Calculated properties

crystal  symmetry  case  functional  remark  result
CO  P213  -  rev-vdW-DF2  -  volume per atom 21 Å^3/atom
Cr$_{4}$Pd  Fmmm  -  MACE-MPA-0 (machine-learned potential)  -  volume per atom 13 Å^3/atom
Cs6AgAu3I2  I4mm  -  DFT-r2SCAN  -  volume per atom 43 Å^3/atom
NbCo$_{2}$B$_{2}$  I4/mmm  -  WC  -  DOS within ~0.2 eV of E$_{F}$ 0.655 states/eV per atom
L12 ZrPt3  Pm-3m  -  r2SCAN+rVV10  -  DOS within ~0.2 eV of E$_{F}$ 0.144 states/eV per atom
RuIn$_{3}$  P4$_{2}$/mnm  +2% biaxial strain in the (110) plane  DFT-PBEsol  without LO-TO splitting  highest phonon wavenumber at q = 0 (without LO–TO splitting) 256 1/cm
InGa$_{5}$PBi$_{5}$  Pmm2  -  PET-OMat-S (machine-learned potential)  -  formation energy 0.0 eV/atom
TaRh2Cu  P4/mmm  -  PET-OMat-S (machine-learned potential)  -  elastic modulus C$_{44}$ 123.2 GPa; ν$_{H}$ 0.292; longitudinal wave velocity of the polycrystalline aggregate 5.332 km/s; shear sound speed (polycrystalline) 2.888 km/s; Debye temperature (elastic) 394.9 K